Task: estimate the r2SCAN on r2SCAN+rVV10 geometries result for an N atom (in FN; bonded to F, and to Si and Ge of the surface) of reacted NF3 (split into FN (on Ge and Si), F (on Si) and F (on Ge)) on chlorine-passivated Si0.5Ge0.5(100)-2×1 surface (one Cl on each dimer atom) (adsorption density 0.82 nm⁻²) (remark: one random arrangement of the alloy; other products may be lower).
Answer: Bader charge of N (ground state) -1.01 e

Task: estimate the r2SCAN meta-GGA result for an O atom (bonded to 4 In at 2.08 to 2.59 Å) in amorphous In-Zn oxide (In:Zn = 1:1) (defect-free, quenched sample 5) (remark: such values missed their lab check; a learned potential made the glass).
Answer: quadrupole coupling C_Q of ¹⁷O 2.66 MHz and field-gradient asymmetry η 0.86

Task: estimate the r2SCAN+rVV10 result for barium and tantalum co-doped ZrO2, monoclinic P21/c polymorph, 6.25% and 12.5% of cation sites respectively (zero stress, one Zr26Ta4Ba2O64 special quasirandom structure (SQS)) (remark: not checked against measurements).
Answer: calculated band gap (counting any defect levels) 3.6 eV

Task: estimate the rev-vdW-DF2 result for an ordered monolayer of the carboxylic acid C9H18O2 (R-COOH → RCOO* + ½ H2, R = octyl) on pristine RuAl(110) (5.32 molecules per square nanometre, with 2 in the computational cell) (remark: this kind of calculation missed its lab check; r2SCAN+rVV10's magnetism here may be an artefact; such changes were mostly too negative).
Answer: change in work function on coating -1.43 eV

Q: What does rev-vdW-DF2 give for HCHO on Mo(110) with 2.7 preadsorbed CH2CHCH2 per nm² (A = 1.12 nm²) (remark: this method missed its lab check on clean surfaces)?
A: The adsorption energy (negative if bound) is -2.20 eV and the change in adsorption energy from the clean surface (positive if weaker) is 0.19 eV.

Task: estimate the rev-vdW-DF2 result for solid Mn(hfac)2(C3H6O)2 (C3H6O has SMILES CC(C)=O) (molecular crystal, space group Cc, an ordered model of a disordered crystal).
Answer: mean Mn-O bond length 2.146 Å, shortest intermolecular F-F contact 2.65 Å, shortest intermolecular O-H contact 2.52 Å, shortest intermolecular F-H contact 2.51 Å and shortest intermolecular Mn-F contact 4.25 Å

Task: estimate the PBEsol ΔSCF on r2SCAN+rVV10 geometries result for a Cl atom (bonded to 3 Ir of the surface) of the adsorbed product of the step MoCl4* → MoCl3* + Cl* (earlier: MoCl5 dissociates at its bond to Cl) on bare Ir(111) (coverage 0.98 per nm²) (remark: its lab check passed, but had no case like this; the product may have lower forms).
Answer: core-level Cl 2p3/2 binding energy (from the Fermi level, calibrated to one measured line) 198.79 eV

Task: estimate the ωB97M-V/SMD//B3LYP-D4 result for the second transition state in the aqueous cleavage of the Si-O bond of Si(OH)F2-OH by HF2⁻ with NH4⁺ (3 further explicit waters, etchant at 1 mol/L, its parts already together, associative path; at this point: H transfer).
Answer: Si-O Wiberg bond order (bond to the leaving group) 0.60, intrinsic atomic orbital charge on the central Si 2.02 e and intrinsic atomic orbital charge on the leaving O -0.78 e

Task: estimate the PW6B95-D3(BJ)//ωB97X-D3(BJ) result for the product complex of the gas-phase ligand exchange Ti(N(CH3)2)2Cl2 + Zn(C2H5)2 → Ti(N(CH3)2)2(C2H5)Cl + Zn(C2H5)Cl (spin-zero state) (remark: not checked against measurements).
Answer: enthalpy at 298 K relative to the separated reactants -56.4 kJ/mol

Task: estimate the harmonic transition-state theory on optB88-vdW//rev-vdW-DF2 result for the reaction AlCl3* → AlCl2* + Cl* on Al-terminated γ-TiAl(110) precovered with 6.6 I per nm² (A = 1.37 nm²) (remark: the same calculation in rev-vdW-DF2 missed its lab check on clean surfaces' barriers; the barrier may be far too high, as the path may not begin at the reactant's lowest pose; the surface itself rearranges; may include a further rebuilding of the surface; any barrier to entering the layer is left out; may be too fast, as any rise to the separated fragments isn't counted).
Answer: log10 of the reaction probability per collision from the gas (300 °C, if the layer doesn't block it) -5.4

Q: What does r2SCAN meta-GGA give for a defect pair of a missing aluminum atom and a substitutional silicon impurity at the aluminum site in AlN (total magnetic moment 2 μB for q = 0 and 1 μB for q = -1) (remark: such energies were too low in their lab check)?
A: The vertical emission energy if radiative (electron capture at charge 0) is 2.86 eV, the vertical photoionization energy (electron release from charge -1) is 3.90 eV, the vertical emission energy if radiative (hole capture at charge -1) is 1.00 eV and the vertical photoionization energy (hole release from charge 0) is 2.05 eV.

Task: estimate the DD-RSH-CAM result for a substitutional molybdenum impurity at the silicon site in Si2CN4 (space group Aea2) (remark: the carriers may be the host's own; a charge may not be stable).
Answer: lowest stable charge -4 e

Task: estimate the HSE06 hybrid DFT result for a substitutional lithium impurity at the gallium site in GaP (total magnetic moment 1 μB for q = -1 and 0 μB for q = -2) (remark: from an extrapolated curve; such barriers missed their lab check, and real ones can be far lower).
Answer: classical capture barrier from the configuration-coordinate curves (electron capture at charge -1) 2.20 eV, classical capture barrier from the configuration-coordinate curves (hole capture at charge -2) 0.19 eV and Marcus capture barrier (hole capture at charge -2) 0.09 eV

Q: What does PBEsol on HSE06 geometries give for Al on Y's site next to a vacancy of O in cubic Y2O3 (space group Ia-3) (charge -1, spin 1/2, on the Y site with 6 O at a mean 2.28 Å, about C1 symmetry, nucleus: Y with 5 O at 2.15 to 2.37 Å, 3.62 Å from the atom with the most spin)?
A: The net spin on the atom (in its Voronoi cell) is 0.082 electrons.

Task: estimate the r2SCAN meta-GGA result for a defect pair of a substitutional rhenium impurity at the tungsten site and a substitutional phosphorus impurity at the selenium site in 2H-WSe2 (space group P63/mmc) (2H polytype, at the measured lattice, charge 0, Cs symmetry, local vibrational mode: the 3rd highest of 3).
Answer: share of the mode's kinetic energy (on the defect's P) 0.88, share of the mode's kinetic energy (on a Re 2.42 Å from the defect's P) 0.06, share of the mode's kinetic energy (on a W 2.43 Å from the defect's P) 0.04 and angle of the motion from the c axis (for the defect's P) 86 degrees

Q: What does r2SCAN meta-GGA give for a Ga atom (bonded to 5 O at 1.85 to 2.07 Å) in amorphous In-Ga-O with In:Ga = 1:5 (pristine structure from quench run 8) (remark: such values missed their lab check; a learned potential made the glass)?
A: The quadrupole coupling C_Q of ⁷¹Ga is -14.4 MHz and the field-gradient asymmetry η is 0.41.

Task: estimate the RPBE on r2SCAN geometries result for the recoil ejection of Hf from the surface of initially bare monoclinic HfO2(-111), then modified (O replaced by 2 Cl: 3.1 per nm²) (kick along the outward normal to the Hf atom, which has 5 Hf-O and 1 Hf-Cl bonds to the surface and lies 2.63 Å below the highest atom, 1.31 nm² cell at 0 K) (remark: not checked against measurements).
Answer: frozen-atom removal energy (to take neutral Hf far away with every atom frozen) 21.32 eV

Task: estimate the ωB97M-V/SMD//B3LYP-D4 with no outer waters result for [As(C3H2O4)(OH)2]− in water (seesaw, singlet, ligand bound by 2 carboxyl O; ligand, in any protonation state: malonate).
Answer: intrinsic atomic orbital charge on As 1.38 e, intrinsic atomic orbital charge on the malonate ligand -1.47 e, mean intrinsic atomic orbital charge per hydroxide ligand -0.45 e and intrinsic atomic orbital charge on the most positive H 0.406 e

Task: estimate the rev-vdW-DF2//r2SCAN+rVV10 result for the ligand transfer F* + AlCl(CH3)2 → Cl* + AlF(CH3)2, which hands Cl to a top Zn atom (originally bonded to 4 F and 1 O; already with 1 Cl in place of as many F) on fluorinated wurtzite ZnO(10-10), with 11.9 F per nm² (1.34 nm² cell) (remark: not checked against measurements; the surface is metastable, as it has a lower form).
Answer: energy of the most strongly bound state found (relative to the separated reactants) -2.17 eV and reaction energy (from the most strongly bound state found to the separated products) 1.50 eV

Task: estimate the r2SCAN meta-GGA result for an O atom (bonded to 2 In, 1 Ga and 1 Zn; 3.01 Å from the defect) at an O vacancy holding one H (charge -1; as H on metal; the missing O was bonded to 2 In and 1 Ga; nearest metals Ga at 1.7 Å, In at 1.8 Å, In at 2.2 Å, Ga at 3.1 Å and Ga at 3.4 Å) in amorphous indium gallium zinc oxide with an atomic ratio of In:Ga:Zn = 3:2:1 (remark: such values missed their lab check; a learned potential made the glass; it may ionize in a larger cell; metals trap two of the electrons, and in HSE06 such forms are almost never as stable as charge +1).
Answer: quadrupole coupling C_Q of ¹⁷O -2.72 MHz and field-gradient asymmetry η 0.62

Q: What does rev-vdW-DF2//r2SCAN+rVV10 give for the reaction NH3(g) + H* → NH2* + H2(g) (exchange with a surface group; the molecule's H atom bonds to the surface group's H atom, and the rest of the molecule stays on the surface) at a surface In atom on otherwise clean InN(11-20) surface (surface supercell of 1.40 nm²) (remark: not checked against measurements)?
A: The adsorption energy before reaction (negative if bound) is -1.51 eV, the reaction energy (from the separated reactants to the separated products) is 0.12 eV, the reaction energy (from the separated reactants to the adsorbed products, before desorption) is 0.01 eV and the desorption energy of the gaseous product is 0.10 eV.

Task: estimate the r2SCAN+rVV10 result for the reaction SiH3CH3(g) → SiH2CH3* + H* (dissociative adsorption; SiH2CH3 goes to the C atom and H to the Si atom) at two bonded surface atoms (bare Si and bare C) on (11-20)-oriented 4H-SiC with an otherwise H-saturated surface (simulation cell of area 1.07 nm²).
Answer: zero-point correction to the activation barrier (from the adsorbed state) 0.02 eV, zero-point correction to the transition-state energy (relative to the separated reactants) 0.05 eV, zero-point correction to the adsorption energy before reaction 0.03 eV and zero-point correction to the reaction energy (from the separated reactants to the product) 0.14 eV

Task: estimate the r2SCAN+rVV10 result for polar orthorhombic (Pca21) HfO2 with Tb on 6.25% of the cation sites and compensating vacancies on 1.56% of the O sites (stress-free, one quasi-random Hf30Tb2O63 cell).
Answer: mean Bader charge of Tb 2.19 e, mean Bader charge of Hf 2.73 e and mean Bader charge of O -1.37 e

Task: estimate the CCSD(T) with measured sublimation enthalpies result for the reaction WBr5(g) + 5/2 H2O(g) → W(s) + 5/4 O2(g) + 5 HBr(g).
Answer: reaction enthalpy at 298 K 6.50 eV

Q: What does r2SCAN molecular dynamics give for the recoil ejection of SiCl from the surface of (101) surface of α-cristobalite SiO2 bearing 4.9 single silanols per nm², with 0.6 HCl per nm² added (one run with SiCl recoiling as a unit at an initial 41.5 eV along the outward normal, bound to the surface by 3 Si–O bonds, its Si starting 3.51 Å below the uppermost atom, 1.63 nm² supercell at 0 K)?
A: The gain in potential energy (at 4.82 fs) is 2.78 eV, the gain in potential energy (at 9.72 fs) is 7.47 eV, the gain in potential energy (at 14.73 fs) is 11.19 eV, the gain in potential energy (at 20.75 fs) is 13.54 eV, the gain in potential energy (at 26.05 fs) is 14.90 eV and the gain in potential energy (at 32.43 fs) is 16.37 eV.

Q: What does HSE06 hybrid DFT give for a defect pair of a substitutional nitrogen impurity at the oxygen site and a substitutional nitrogen impurity at the oxygen site in hexagonal La2O3 (charge -1, spin 1/2, on the O site with 6 La at a mean 2.73 Å and the O site with 4 La at a mean 2.39 Å, about Cs symmetry, nucleus: La with 6 O at 2.35 to 2.74 Å and 1 N at 2.74 Å, 2.74 Å from the atom with the most spin, mean of 2 alike) (remark: this charge is never the stable one; the isotropic part lacks core polarization)?
A: The principal ¹³⁹La hyperfine value (smallest in size) is 8.70 MHz, the principal ¹³⁹La hyperfine value (middle in size) is 9.88 MHz and the principal ¹³⁹La hyperfine value (largest in size) is 51.1 MHz.

Task: estimate the transition-state theory on ωB97M-V//r2SCAN+rVV10 result for the reaction NH3 → NH2* + H* (dissociative adsorption) on InP(110) clean surface (surface supercell of 1.47 nm²) (remark: r2SCAN+rVV10 missed its lab check on barriers).
Answer: log10 of the rate of crossing the barrier in s⁻¹ (from the gas at 1 Torr, per free site, 300 °C) -5.3, log10 of the rate of crossing the barrier in s⁻¹ (from the gas at 1 Torr, per free site, 400 °C) -4.2, log10 of the rate constant of crossing the barrier in s⁻¹ (from the adsorbed state, 100 °C) -14.5, log10 of the rate constant of crossing the barrier in s⁻¹ (from the adsorbed state, 200 °C) -8.9, log10 of the rate constant of crossing the barrier in s⁻¹ (from the adsorbed state, 300 °C) -5.2 and log10 of the rate constant of crossing the barrier in s⁻¹ (from the adsorbed state, 400 °C) -2.5

Q: What does binary-encounter-Bethe (BEB) theory on G0W0 levels//ωB97X-D3(BJ) give for gaseous SiHFBr (name: bromofluorosilyl radical) (remark: not checked against measurements)?
A: The electron energy at the peak of the ionization cross section is 70 eV.

Task: estimate the HISS result for As on Al's site near the interface of Al2O3 on cation-terminated In0.5Ga0.5As(001) (2.1 Å into the amorphous Al2O3 from interface 1, the upper cation-terminated (001) face of In0.5Ga0.5As against Al2O3, at a site bonded to 6 O) (remark: one site in one model; one charge is only metastable; the same calculation in HSE06 missed its lab check).
Answer: transition level above valence band of In0.5Ga0.5As (+2/+1) 0.97 eV

Q: What does ωB97M-V/SMD//B3LYP-D4 give for the aqueous reaction SiH3(CH3) + H2O2 → SiH2(OH)(CH3) + H2O (undissociated molecules at 1 mol/L in pure water, no explicit solvent) (remark: checked against only a few measurements)?
A: The Gibbs energy of reaction at 25 °C is -423.4 kJ/mol and the electronic energy of reaction is -440.0 kJ/mol.

Q: What does DD-RSH-CAM give for Si on Zr's site in HfZrO4 (space group P-1) (an ordered alloy) (remark: this charge state isn't settled)?
A: The distance from the Si atom to its nearest neighbour, O (charge +4) is 1.67 Å and the displacement of the Si atom from the lattice site (charge +4) is 0.58 Å.

Q: What does HISS give for an N vacancy near the SiO2/GaN interface, polar faces of GaN (d = 0.7 Å from interface 2 into GaN, (000-1) N-face of GaN abutting SiO2, NN: 3 Ga + 1 Si) (remark: one site in one model; the defect moves or rebonds away from this site; includes a wider rearrangement of the stack; the same calculation in HSE06 missed its lab check)?
A: The transition level above valence band of GaN (+3/+1) is 1.56 eV.